[DFT (LDA)] NiZnAl₄ (I422): DOS within ~0.2 eV of EF = 0.351 states/eV per atom
[DFT-PBE] InAl3O6 (R3): directionally averaged hole effective mass (harmonic mean) = 2.250 m_0